DFT results

ordered TiGe₀.₂₅Si₀.₇₅ (P2₁/m, #11), dilute As dopant by r2SCAN (remark: it replaces Ge; with a chemical potential of 0.0 eV for the replaced atom) -> ΔH_sol (elemental solute reference) -0.15 eV